| Compound | System | Theory | Remark | Result |
|---|---|---|---|---|
| AlH2(Me-amd) adsorbed on Al-terminated θ-CuAl2(001) | Me-amd: N,N'-dimethylacetamidinate | rev-vdW-DF2 | this method missed its lab check on binding energies | harmonic free energy of adsorption at 10 Pa (300 °C) -0.18 eV; harmonic free energy of adsorption at 10 Pa (400 °C) 0.16 eV |
| Al(acac)Cl₂ adsorbed on Al-terminated Ni₂Al₃(101̄1) | acac: acetylacetonate | RPBE//rev-vdW-DF2 | the same calculation in rev-vdW-DF2 missed its lab check on binding energies | harmonic free energy of adsorption at 10 Pa (200 °C) 0.49 eV; harmonic free energy of adsorption at 10 Pa (300 °C) 0.80 eV; harmonic free energy of adsorption at 10 Pa (400 °C) 1.11 eV |
| BHCl₂ on Rh(100) | - | rev-vdW-DF2 | this method missed its lab check on binding energies | harmonic free energy of adsorption at 10 Pa (200 °C) -0.76 eV; harmonic free energy of adsorption at 10 Pa (300 °C) -0.51 eV; harmonic free energy of adsorption at 10 Pa (400 °C) -0.26 eV |
| CH3CHCH2 adsorbed on Al/Ru-terminated RuAl(110) | - | r2SCAN+rVV10//rev-vdW-DF2 | the same calculation in rev-vdW-DF2 missed its lab check on binding energies; the slab's lower magnetic state isn't used | harmonic free energy of adsorption at 10 Pa (200 °C) -0.27 eV; harmonic free energy of adsorption at 10 Pa (300 °C) -0.01 eV; harmonic free energy of adsorption at 10 Pa (400 °C) 0.26 eV |
| EtCpH adsorbed on Al-terminated NiAl(100) | EtCpH: 1-ethylcyclopentadiene | rev-vdW-DF2 | this method missed its lab check on binding energies | harmonic free energy of adsorption at 10 Pa (200 °C) -1.27 eV; harmonic free energy of adsorption at 10 Pa (300 °C) -0.96 eV; harmonic free energy of adsorption at 10 Pa (400 °C) -0.65 eV |